Computed values

Formula & Symmetry & Case & Functional & Remark & Reciprocal of the direction-averaged inverse hole effective mass [mₑ] \\
\hline
GeSi3O8 & Immm & +4.5% shear strain between [010] and [001] & DFT-r2SCAN & - & 1.387 \\
BiF3 & Pnma & -4.5% biaxial strain in the (001) plane, other dimensions held & DFT-PBE & doubtful & 4.517 \\